| crystal | space group | method | compression modulus [GPa] |
|---|---|---|---|
| Mg3CdZn4O8 | P3m1 | MACE-MPA-0 (machine-learned potential) | 114 |
| Hg5SSe2Te2 | #160 | Stillinger-Weber (force field) | 49 |
| MgZn3I8 | #164 | PET-MAD-S 1.6+D3(BJ) (machine-learned potential) | 20 |
| TeSe3 | #229 | PBE+D3 | 71 |
| Al4As3P | #215 | PBEsol | 76 |
| Zn4SO3 | #215 | PBE | 109 |
| Co6Ni2Si3Ge | #6 | MACE-MPA-0 (machine-learned potential) | 216 |
| AlIn3N4 | P-43m | SevenNet-l3i5 (machine-learned potential) | 143 |